Calculated properties

## CoFeLi2O4 [I-4m2]
AM05 results
density of states within about 0.2 eV of the Fermi level: 0.618 states/eV per atom
spin polarisation near the Fermi level: -51.15 %
largest spin moment on one atom: 2.538 μB

## Cd2Ni3Co3N2 [Pmmm]
DFT-PBE results
density of states within about 0.2 eV of the Fermi level: 0.831 states/eV per atom
spin polarisation near the Fermi level: -46.97 %
largest spin moment on one atom: 1.039 μB

## GaNaSeTe [R3m], cell parameters taken from InGaSeTe
PBE+D3(BJ) results
density of states within about 0.2 eV of the Fermi level: 0.715 states/eV per atom
mean Fermi velocity: 2.409 10⁵ m/s

## CuAlTe2 [Amm2]
PBE+D3(BJ) results
density of states within about 0.2 eV of the Fermi level: 0.237 states/eV per atom
mean Fermi velocity: 8.742 10⁵ m/s

## SnCdSb2 [P3m1], under uniaxial strain of +3% in the [0001] direction
PBE+rVV10L results
density of states within about 0.2 eV of the Fermi level: 0.313 states/eV per atom
energy relative to the unstrained cell: 4.857 meV/atom
uniaxial stress, positive in tension: 1.517 GPa

## AlMn3 [I4/mmm], +2% equibiaxial strain in (001), other strain components zero
DFT-PBEsol results
density of states within about 0.2 eV of the Fermi level: 0.932 states/eV per atom
mean Fermi velocity: 2.573 10⁵ m/s
spin polarisation near the Fermi level: -51.28 %
largest spin moment on one atom: 2.667 μB
energy relative to the unstrained cell: 9.264 meV/atom
mean in-plane stress, positive in tension: 5.951 GPa

## NiFI, sheet
DFT-PBEsol results
density of states within about 0.2 eV of the Fermi level: 0.436 states/eV per atom
spin polarisation near the Fermi level: -33.86 %
largest spin moment on one atom: 1.270 μB

## Cr2OTeBr2 [Pmm2]
rev-vdW-DF2 results
density of states within about 0.2 eV of the Fermi level: 0.593 states/eV per atom
spin polarisation near the Fermi level: 89.47 %
largest spin moment on one atom: 3.523 μB

## CaLa2HfZn4 [R-3m], +1% uniaxial strain along [0001]
SCAN results
density of states within about 0.2 eV of the Fermi level: 0.934 states/eV per atom

## Al4La [I4/mmm]
RPBE results
density of states within about 0.2 eV of the Fermi level: 0.503 states/eV per atom

## CrKAs [P4/nmm]
DFT-PBEsol results
density of states within about 0.2 eV of the Fermi level: 0.834 states/eV per atom
largest spin moment on one atom: 1.884 μB

## AlAgLi2 [Fm-3m]
DFT-r2SCAN results
density of states within about 0.2 eV of the Fermi level: 0.286 states/eV per atom
mean Fermi velocity: 11.13 10⁵ m/s